Simulation summary

NMe3 adsorbed on α-cristobalite SiO2(101) with 4.9 single silanols per nm², non-dissociative adsorption, θ = 0.61 nm⁻²; r²SCAN+rVV10 (remark: this method missed its lab check); adsorption energy E_ads (negative = exothermic): -0.87 eV
CH4 adsorbed on bare β-Ga2O3(010), coverage 0.73 per nm², intact; HSE06-D3//r²SCAN+rVV10 (remark: the surface is metastable, as it has a lower form); adsorption energy E_ads (negative = exothermic): -0.34 eV
CH3NCH2 adsorbed on Si-terminated TaSi2(10-12); rev-vdW-DF2 (remark: this method missed its lab check); E_ads (negative if bound): -1.94 eV; formation energy (gas-phase references: CH4, NH3, H2): 1.17 eV
hydroxylated monoclinic HfO2(-111) with 2.3 terminal OH, 2.3 bridging OH and 2.3 H2O per nm², with C2H6 adsorbed, non-dissociative adsorption, θ = 0.76 nm⁻²; HSE06-D3//r²SCAN+rVV10 (remark: not checked against measurements); adsorption energy E_ads (negative = exothermic): -0.39 eV
HCl adsorbed on the Mo(110) surface precovered with 10.7 × 10^14 O atoms/cm², A = 1.12 nm²; r²SCAN+rVV10//rev-vdW-DF2 (remark: the same calculation in rev-vdW-DF2 missed its lab check on clean surfaces; an adsorbed state may be short-lived; the layer has a lower arrangement that the search missed); E_ads (negative if bound): -0.57 eV
iPrOH adsorbed on Si0.5Ge0.5(100)-(2×1), with one Cl on each dimer atom, non-dissociative adsorption, θ = 0.82 nm⁻²; rev-vdW-DF2//r²SCAN+rVV10 (remark: not checked against measurements; one random arrangement of the alloy); adsorption energy E_ads (negative = exothermic): -0.27 eV
Al(CH3)3 adsorbed on the Rh(111) surface precovered with 6.0 × 10^14 Cl atoms/cm², A = 1.01 nm²; optB88-vdW//rev-vdW-DF2 (remark: the same calculation in rev-vdW-DF2 missed its lab check on clean surfaces; the layer rearranges into a higher form than its reference, and a lower one may exist); E_ads (negative if bound): -1.58 eV; shift in adsorption energy vs. the clean surface (positive if weaker): 0.58 eV
atomic Cl adsorbed on Al/Ni-terminated NiAl(110) precovered with 6.4 CH per nm², A = 0.94 nm²; RPBE//rev-vdW-DF2 (remark: the same calculation in rev-vdW-DF2 missed its lab check on clean surfaces; the surface itself rearranges; the layer has a lower arrangement that the search missed); E_ads (negative if bound): -3.00 eV; shift in adsorption energy vs. the clean surface (positive if weaker): -0.22 eV
atomic Cl adsorbed on hydroxylated α-Al2O3(0001), with 5.1 terminal OH and 5.1 bridging OH per nm², surface concentration 0.73E14 cm-2; r²SCAN+rVV10 (remark: not checked against measurements); adsorption energy E_ads (negative = exothermic): -1.02 eV; E_ad referenced to 0.5 Cl2: 0.29 eV
NH3* on bixbyite In2O3(111) fluorinated to 10.1 F per nm², non-dissociative adsorption, θ = 0.56 nm⁻²; ωB97M-V//r²SCAN+rVV10 (remark: not checked against measurements; one of several forms of this termination; a bond of the surface opens); adsorption energy E_ads (negative = exothermic): -1.82 eV
CH4 adsorbed on Ru(0001); RPBE//rev-vdW-DF2 (remark: the same calculation in rev-vdW-DF2 missed its lab check); E_ads (negative if bound): 0.11 eV
MoCl5 precursor or reactant on a fluorinated monoclinic ZrO2(-111) surface with 18.0 fluorine atoms per nm², non-dissociative adsorption, θ = 0.75 nm⁻²; RPBE-D3//r²SCAN+rVV10 (remark: not checked against measurements; the surface is metastable, as it has a lower form; a bond of the surface opens); adsorption energy E_ads (negative = exothermic): -0.32 eV